DFT results

[HSE06 hybrid DFT] SrIr₂Si₂ (I4/mmm, No. 139): calculated VBM–CBM gap = 0.00 eV